Calculated properties

[DFT-r2SCAN] molybdenum disilicide (MoSi2) [I4/mmm], C11b structure, [100] tension at a constant hydrostatic pressure of 4 GPa, other stress components relaxed, stress and strain relative to the hydrostatic state (remark: past the first instability in r2SCAN): minimum Si–Si distance at maximum stress among atoms that are neighbors in the unstrained crystal = 2.49 Å, maximum Si-Si distance at maximum stress among pairs that are neighbors at zero strain = 2.74 Å, smallest molybdenum–silicon separation at maximum stress between atoms that were neighbours at zero strain = 2.57 Å, length of the longest original Mo–Si bond at the stress maximum = 2.70 Å
[DFT-r2SCAN] C11b WSi2 (213) twin boundary: minimum Si-Si distance = 2.54 Å, smallest distance between an silicon atom and any tungsten atom = 2.53 Å, minimum W-W distance = 2.81 Å
[DFT-r2SCAN] Σ19 (116)[1-10] symmetric tilt grain boundary in diamond-cubic Si (remark: a lower structure may exist; may depend on the cell's size): shortest Si-Si distance = 2.29 Å
[DFT-r2SCAN] (311) twin boundary in the C54 phase of TiSi2, cell setting with a < b < c: minimum Si-Si distance = 2.40 Å, smallest distance between an silicon atom and any titanium atom = 2.47 Å, minimum Ti-Ti distance = 3.13 Å
[rev-vdW-DF2] hexagonal vanadium disilicide: minimum Si-Si distance = 2.479 Å, closest Si-V contact = 2.502 Å, minimum V-V distance = 3.113 Å
[rev-vdW-DF2] beta-zirconium monosilicide [Cmcm]: minimum Si-Si distance = 2.452 Å, closest Si-Zr contact = 2.737 Å, minimum Zr-Zr distance = 3.377 Å